Calculated properties

## Ni-for-Al substitution at the (112)[11̄0] symmetric tilt grain boundary in the θ phase CuAl₂, Al substitutional site, 1.4 Å off the boundary plane, 1 solute/0.83 nm²
r2SCAN meta-GGA results
remark: not checked against measurements
segregation energy from a substitutional site in bulk CuAl2 (negative if bound): -0.77 eV

## amorphous In-Ga oxide (In:Ga = 1:2), O atom (bonded to 4 In; 3.25 Å from the defect) at interstitial H (charge +1; as a hydroxyl; nearest metals Ga at 2.3 Å, In at 2.4 Å, In at 2.6 Å, Ga at 2.7 Å and In at 2.9 Å)
LAK on r²SCAN geometries results
remark: such values missed their lab check; a learned potential made the glass
quadrupole coupling C_Q of ¹⁷O: -2.82 MHz

## ScF₃(100), fivefold site, reaction Sc(OH)* + F* + H2O(g) → Sc(OH)2* + HF(g) at a top Sc atom (originally bonded to 5 F), surface unit cell of 1.62 nm²
ωB97M-V//r²SCAN+rVV10 results
remark: not checked against measurements; includes a rearrangement of the surface
reaction energy of the ligand's uptake: 0.52 eV

## a-HfO₂ carrying 6.7 OH nm⁻², 0.8 nm⁻² of which were then replaced by Br, recoil ejection of Br from the surface, outermost Br atom with 1 Br-Hf bond to the surface, 5.808 eV recoil along the outward surface normal, 1.19 nm² cell, 0 K, single trajectory
r²SCAN molecular dynamics results
remark: a learned potential made the glass
greatest force pulling the Br back: 1.54 eV/Å
rise of the Br at the greatest force: 0.81 Å
angle of its flight from the normal (as the Br comes clear): 7 degrees
kinetic energy of its lateral motion (as the Br comes clear): 0.03 eV
kinetic energy of the slab (as the Br comes clear): 0.08 eV
largest displacement in the slab (as the Br comes clear): 0.50 Å

## amorphous indium gallium zinc oxide with an atomic ratio of In:Ga:Zn = 5:1:6, O atom (bonded to 4 Zn; 3.19 Å from the defect) at an O vacancy holding one H (charge -1; as H on metal; the missing O was bonded to 2 In and 2 Zn; nearest metals Zn at 2.0 Å, In at 2.0 Å, Zn at 2.2 Å, In at 2.4 Å and Zn at 3.1 Å)
HSE06 on r²SCAN geometries results
remark: such values missed their lab check; a learned potential made the glass; it may ionize in a larger cell; metals trap two of the electrons, and in HSE06 such forms are almost never as stable as charge +1; the sign means little, as η is near 1
quadrupole coupling C_Q of ¹⁷O: 2.33 MHz

## RuSi (ruthenium monosilicide) (space group Pm3̄m, #221), manganese atom occupying a silicon lattice site (Mn_Si)
r2SCAN meta-GGA results
Bader charge of Mn: 0.83 e
magnetic moment of Mn: 3.71 μB
relaxation volume: 1.3 Å³
shortest Mn-Ru distance: 2.58 Å
shortest Mn-Si distance: 2.88 Å

## zinc blende gallium phosphide (space group F4̄3m, #216), magnesium–hydrogen defect pair (Mg_Ga–Hᵢ), Cs-symmetric defect, net charge 0
PBEsol at r²SCAN's lattice results
remark: the cell may be too small
bond length H-P (at the defect, 64-site cell, one k-point): 1.445 Å
bond length Mg-H (at the defect, 64-site cell, one k-point): 1.928 Å

## rhombohedral YOF (space group R-3m), Nb on Y's site
r²SCAN with HSE06 band edges results
remark: a further charge may be stable
highest stable charge: 2 e

## CdSe:Al (wurtzite, P6₃mc) with Al replacing 1.39% of the Cd atoms (2.4×10²⁰ cm⁻³), non-SOC calculation, ordered array of charge-neutral dopants, undoped r2SCAN+rVV10 cell parameters
LAK on r²SCAN geometries results
remark: the same calculation in HSE06 missed its lab check
calculated change in the band gap (undoped host with as many electrons in jellium): -0.001 eV
rise of the absorption edge (undoped host with as many electrons in jellium): 0.828 eV
optical effective mass (undoped host with as many electrons in jellium): 0.269 m_e
unscreened plasma energy (undoped host with as many electrons in jellium): 1.12 eV

## 4-atom Ru cluster on CH₃-terminated Si(111), with one CH₃ per top-layer Si atom, non-reacted adsorption configuration
DFT (PBEsol) results
remark: the same calculation in r2SCAN+rVV10 missed its lab check; may include a change of the surface itself; an atom lies within the surface; the lowest form lies wholly beneath the top layer; the two forms lie at unlike depths, so it's no preference of shape; the flat form isn't level
energy of the heaped or upright form less the flat-lying form: 13.62 eV

## elementary step SiH₂I* → SiH₂* + I* on the Si-terminated ZrSi₂(021) surface, axes c < a < b
harmonic transition-state theory on rev-vdW-DF2 results
remark: this method missed its lab check on barriers
log10 of the backward rate constant in s⁻¹ (300 °C, per site at unit coverages): 4.9

## Ga vacancy near the pseudomorphic Al₀.₅Ga₀.₅N/GaN(0001) interface, 1.6 Å deep in GaN from interface 2, the N-polar (0001̄) face of GaN in contact with Al₀.₅Ga₀.₅N, 4-fold N coordinated
HISS results
remark: one site in one model; the defect moves or rebonds away from this site; a broken-symmetry spin state; the same calculation in HSE06 missed its lab check
effective correlation energy U (charge +1): 0.76 eV

## clean hexagonal La₂O₃(0001), ordered monolayer of the amine C8H19N (R-NH2 → RNH2*, R = octyl), molecules packed at 3.74 per nm², 2 to a cell
optB88-vdW on rev-vdW-DF2 geometries results
remark: this kind of calculation missed its lab check; such changes were mostly too negative
change in work function on coating (the step in the vacuum level, with no band bending): -1.15 eV

## diamond-cubic germanium (space group Fd3̄m, #227), cobalt substitutional (Co_Ge), charge state q = 0, spin S = 1/2, defect density 1×10²⁰ cm⁻³
r²SCAN + T-matrix and Boltzmann transport results
remark: this method missed its lab check; leaves out scattering by the defect's spin or reorientation
mean phonon-defect scattering rate from the force-constant change alone (0.5 THz): 0.14 ns⁻¹
mean phonon-defect scattering rate from the force-constant change alone (1 THz): 2.9 ns⁻¹
mean phonon-defect scattering rate from the force-constant change alone (1.5 THz): 36 ns⁻¹
mean phonon-defect scattering rate from the force-constant change alone (2 THz): 63 ns⁻¹
mean phonon-defect scattering rate from the force-constant change alone (3 THz): 58 ns⁻¹
mean phonon-defect scattering rate from the force-constant change alone (4 THz): 17 ns⁻¹

## amorphous In-Ga-Zn oxide (In:Ga:Zn = 2:3:1), O atom (bonded to 1 In and 2 Ga; 2.49 Å from the defect) at an O vacancy holding one H (charge -1; as H on metal; the missing O was bonded to 2 In and 1 Ga; nearest metals In at 1.6 Å, Ga at 2.4 Å, In at 2.4 Å, Ga at 2.8 Å and Zn at 3.1 Å)
r2SCAN meta-GGA results
remark: not checked against measurements; a learned potential made the glass; metals trap two of the electrons, and in HSE06 such forms are almost never as stable as charge +1; without the cell's charged background, about 0.2 eV higher per unit of positive charge; with the core hole its sign may differ
initial-state O 1s binding-energy shift (relative to its element's mean in the defect-free film): 0.05 eV
initial-state O 1s binding-energy shift (relative to the same atom without the defect): -0.45 eV

## uncovered (110) face of copper, surface Cu atom (bonded to 7 Cu, and to N of the adsorbate; 0.1 Å above the adsorbate-free surface's top heavy atom; one of 2 alike) beside the adsorbed product of the step NH3 → NH2* + H* (NH3 dissociates at a bond to H), surface concentration Γ = 0.93 nm⁻²
r²SCAN+rVV10 results
remark: the product may have lower forms
shortest bond length Cu-Cu: 2.49 Å
longest bond length Cu-Cu: 2.57 Å
bond length Cu-N (to the adsorbate): 1.93 Å

## amorphous Al₂O₃ slab carrying 7.2 F atoms per nm² of surface, etch step *AlF + *O + HF(g) + HF(g) → *AlF-F + *O-H + HF(g) (HF splitting its H-F bond over AlF and O, with a second HF as the proton's relay), one Al at the site, pre-reaction Al–F 1.78 Å, Al–O 1.80/1.88/1.88/1.88 Å, 1.11 nm² supercell
rev-vdW-DF2//r²SCAN+rVV10 results
remark: not checked against measurements; one patch of a glass that a learned potential made; one site of one small amorphous model; the surface is metastable, as it has a lower form
co-adsorption energy of both molecules before reaction (negative if bound): -2.00 eV
reaction energy (from the separated reactants to the separated products): -1.02 eV
reaction energy (from the separated reactants to the adsorbed products, before desorption): -1.83 eV

## non-crystalline GeO₂, reaction Ge-O + CH3OH → Ge-OCH3 + H-O of one molecule with one Ge-O bond, one typical bond, r = 1.74 Å, θ(Ge–O–Ge) = 126°, nearest neighbors of attacked Ge: 4 O, of leaving O: 2 Ge
r²SCAN+rVV10 results
remark: not checked against measurements; a learned potential made the glass; other bonds change too
energy of the molecule beside the bond before it reacts (relative to the free gas and the empty glass): -0.61 eV

## rupture of the Si–N linkage upon OH⁻ attack on Si(NH₂)₂(OH)–NHSiH₃ (a molecular model of silicon nitride) in aqueous media, plus 4 explicit H2O, etchant conc. 1 M, proceeding associatively
PBE0-D3(BJ)/SMD//B3LYP-D4 results
remark: this method missed its lab check; in ωB97M-V/SMD it lies below a neighboring minimum, so is no barrier from that side
Gibbs energy of the third transition state relative to the separated reactants (H transfer, 25 °C): 38.0 kJ/mol
Gibbs energy of the fourth transition state relative to the separated reactants (H transfer, 25 °C): 36.6 kJ/mol
Gibbs energy of the fifth transition state relative to the separated reactants (H transfer, 25 °C): 26.3 kJ/mol

## gas-phase reaction Mo(CO)5 + Si(OH)3(Si(OH)3) → Mo(Si(OH)3)2(CO)5, second reactant: a molecular model of an oxygen vacancy, which is an Si-Si bond; surface modeled: silica
ωB97X-D3(BJ) results
Si-Si distance (broken bond, in the product): 2.90 Å
Si-Si Mayer bond order (broken bond, in the product): 0.20
Mo-Si distance (new bond in the product): 2.57 Å
Mo-Si Mayer bond order (new bond in the product): 0.68
Hirshfeld charge on the Mo in the product: 0.15 e

## amorphous Ga-Zn mixed oxide with a molar Ga-to-Zn ratio of 2:1, Zn atom (bonded to 4 O at 1.96 to 2.06 Å), sample 7, generated by quenching, no defect introduced
r²SCAN with semicore states results
remark: such values missed their lab check; a learned potential made the glass
quadrupole coupling C_Q of ⁶⁷Zn: 13.7 MHz

## a bilayer of HfSSe (Se-Hf-S from the bottom) on SnS2 in AbC CbA stacking, sites lettered from the bottom, anions in capitals, strained to a common lattice
r²SCAN+rVV10 results
remark: not checked against measurements
energy relative to AbC AcB stacking: 65.67 meV per unit cell
interlayer spacing between the facing atomic planes: 3.742 Å
electrostatic potential step (vacuum above minus below): -20.2 mV

## tungstenite (tungsten disulfide) (space group P6₃/mmc, #194), molybdenum–hydrogen defect pair (Mo_W–Hᵢ), 2H polytype, at the measured lattice, charge +1, Cs symmetry, local vibrational mode: the 3rd highest of 5
r2SCAN meta-GGA results
harmonic wavenumber: 746 cm-1
harmonic wavenumber (D in place of the defect's H): 543 cm-1

## the reaction H2O* → OH* + H* on Mo(110) precovered with 1.7 C6H6 per nm², 1.75 nm² cell
r²SCAN+rVV10//rev-vdW-DF2 results
remark: the same calculation in rev-vdW-DF2 missed its lab check on clean surfaces' barriers
activation barrier from the adsorbed reactant: 0.38 eV
reverse activation barrier from the separately adsorbed products: 1.91 eV

## SnF4(001), reaction Sn* + 4 F* + 2 CH3CN(g) → Sn vacancy + SnF4(CH3CN)2(g) at a top Sn atom (originally bonded to 6 F), 1.65 nm² cell
HSE06-D3(BJ)//r²SCAN+rVV10 results
remark: not checked against measurements
overall reaction energy per atom removed: 2.79 eV

## hydroxylated (0001) slab of wurtzite ZnO (bridging OH: 5.6 nm⁻²), surface Zn atom (bonded to 3 O, and to S of the adsorbate; 1.3 Å below the adsorbate-free surface's top heavy atom) beside intact adsorbed EtSH, surface concentration Γ = 0.92 nm⁻²
r²SCAN ΔSCF on r²SCAN+rVV10 geometries results
remark: its lab check passed, but had no case like this; the slab has an unscreened polarization field; at best metastable, as a reacted form is lower; a bond of the surface opens
final-state (screening) part of the Zn 2p3/2 shift (relative to the substrate's own line): -0.07 eV

## the aqueous cleavage of the Si-O bond of Si(OSiH3)(OH)2-OSiH3 (a cluster model of SiO2) by water, 6 further explicit waters, in pure water, associative path
PBE0-D3(BJ)/SMD//B3LYP-D4 results
remark: this method missed its lab check
Gibbs energy of the reactant complex relative to the separated reactants (25 °C): 3.1 kJ/mol
Gibbs energy of the first intermediate relative to the separated reactants (adduct, 25 °C): 66.6 kJ/mol
Gibbs energy of the second transition state relative to the separated reactants (H transfer, 25 °C): 73.4 kJ/mol
Gibbs energy of the second intermediate relative to the separated reactants (adduct, 25 °C): 69.6 kJ/mol
Gibbs energy of the product complex relative to the separated reactants (25 °C): 17.1 kJ/mol

## distorted form of the adsorbate-free c-TaN(100) surface, Cl atom (bonded to Si) of intact adsorbed Si2Cl6, surface concentration Γ = 0.65 nm⁻²
RPBE ΔSCF on r²SCAN+rVV10 geometries results
remark: its lab check passed, but had no case like this; the thin slab distorts; the surface is metastable, as it has a lower form; partly dissociated, with a bond stretched by over 18%; the slab is probably too thin, so it may be 0.4 eV off; a charge-transfer final state, so the main line may lie higher
core-level Cl 2p3/2 binding energy (from the Fermi level, calibrated to one measured line): 199.77 eV

## α-cristobalite SiO2(101) with 4.9 single silanols per nm², band of the bend of OH bonded to Si and Zr (one mode per cell) at the reacting site after the step O-SiMe3* + ZrCl4 → O-ZrCl3* + SiMe3Cl (earlier: SiMe3(NMe2) binds at O-H and loses NMe2 as HNMe2), 1.6 nm² cell
DFT (PBEsol) results
remark: not checked against measurements; the product may have lower forms; rough, from few k-points
infrared intensity (per cell, summed over both in-plane directions): 120 km/mol

## Ta₄N₅ (space group I4/m, #87), oxygen hopping between interstitial positions
r2SCAN meta-GGA results
remark: not checked against measurements
migration barrier for diffusion along [001] (without zero-point energy): 2.01 eV
migration barrier for diffusion along [001] (with zero-point energy): 1.98 eV

## one carbon atom introduced into the amorphous Ti₄₂C₁₇N₄₁ structure, mean across simulation boxes, uncorrected for zero-point motion
RPBE on rescaled r²SCAN geometries results
remark: not checked against measurements; an unconverged hop may be higher; the glass itself settled at a saddle, which makes this unsure; one hop may have a higher saddle; exchange with the host's own atoms wasn't searched, and may be easier; for H in metallic glasses such barriers are mostly above the measured ones; a learned potential made the glass
activation energy of permeation (per atom, from diamond): 3.12 eV

## beta-silicon nitride, bismuth atom occupying a silicon lattice site (Bi_Si), charge -2, spin 1/2, about Cs symmetry, nucleus: N with 2 Si at 1.67 Å and 1 Bi at 2.17 Å, 2.17 Å from the atom with the most spin
r²SCAN on HSE06 geometries results
quadrupole coupling eQVzz/h of ¹⁴N: -1.48 MHz
net spin on the atom (in its Voronoi cell): 0.015 electrons